DFT results

Task: estimate the DFT-PBEsol result for triclinic calcium hafnium zirconium telluride Ca4HfZr3Te12 (P-1, no. 2).
Answer: enthalpy of mixing ΔH_mix from the Pnma end members CaHfTe3 and CaZrTe3 -0.101 meV atom⁻¹

Q: What does DFT-PBE give for Ca2HfZrTe6 (P21/c)?
A: The enthalpy of mixing ΔH_mix from the Pnma end members CaHfTe3 and CaZrTe3 is -0.320 meV atom⁻¹.